{"compound": "wurtzite beryllium telluride", "system": "Te-site vacancy (V_{Te}), optimal growth conditions for forming the defect", "method": "r2SCAN with HSE06 band edges", "remark": "further charges may be stable", "formation energy at the VBM for charge state +2 [eV]": 1.54, "formation energy at the VBM for charge state +1 [eV]": 2.63, "formation energy at the VBM for charge state 0 [eV]": 3.90, "formation energy at the VBM for charge state -1 [eV]": 5.91, "formation energy at the VBM for charge state -2 [eV]": 7.87}